formula; space group; system; theory; remark; result
(10-11)-oriented Be2MgN2 surface; P-3m1; 6.8 Å film; PBEsol+D3; doubtful: it includes the strain energy of another functional's geometry; surface energy γ 2.02 J m⁻²
Al3InAs2Sb2; P-4m2; neutral As-on-Al antisite (next to 2 As and 2 Sb), 32-atom cell; DD-r2SCANH; -; "theoretical widest band gap in the vicinity of the Fermi level 0.443 eV; theoretical highest occupied to lowest unoccupied eigenvalue gap 0.443 eV"
MoTi2Ba3O9; P-3m1; neutral vacancy on the Ba sublattice (site 1 of 2), 30-atom cell, from the pure elements; PBEsol; -; defect formation enthalpy ΔHf 4.82 eV
(010)-oriented Mo6TaTi2 surface; C2/m; 13.2 Å film; r2SCAN; -; surface energy γ 2.88 J m⁻²
Hf4InN3; P63/mmc; C substituting for N (site 2 of 2), 1 in 18; SevenNet-l3i5 (machine-learned potential); -; substitution energy E_sub 1.15 eV
Ga4PdPt3Ba2; C222; -; HSE06; -; D(E) averaged from about 0.4 eV below to about 0.4 eV above EF 0.442 states/eV per atom
(10-10)-oriented Mg2BaLi2Si2 surface; R-3m; 6.5 Å film; PBEsol; -; D(E) averaged from about 0.2 eV below to about 0.2 eV above EF 0.390 states/eV per atom
Bi6Sn3Sb2As; C2/m; -; PBEsol; -; D(E) averaged from about 0.4 eV below to about 0.4 eV above EF 0.540 states/eV per atom